crystal; system; method; remark; ¹⁷O isotropic hfcc [MHz]; smallest-magnitude principal value of the ¹⁷O hyperfine tensor [MHz]; intermediate-magnitude principal value of the ¹⁷O hyperfine tensor [MHz]; ¹⁷O hyperfine coupling A_zz (largest-magnitude principal value) [MHz]
melt-quenched amorphous InGaZnO₄ (quench rate 270 K/ps); "O atom (neighbours Zn at 1.97 Å (which has 4 O), Zn at 1.99 Å (4 O), In at 2.16 Å (4 O), Zn at 2.24 Å (4 O); 4.4 Å from the defect) at an O vacancy holding one H (charge 0; as H on metal; the missing O was bonded to 1 In and 2 Ga; nearest metals Ga at 1.7 Å, Ga at 1.7 Å, Zn at 2.9 Å, In at 3.4 Å and Zn at 3.5 Å)"; LAK on r²SCAN geometries; "not checked against measurements; a learned potential made the glass; this form is never the stable one in HSE06"; -73.0; -56.0; -56.0; -107